Computed values

AM05 gives zinc blende tin carbide a calculated bandgap of 0.69 eV.
rSCAN gives the (001) surface of TiSiO4 (P21) (4.8 Å film) a calculated bandgap of 1.21 eV.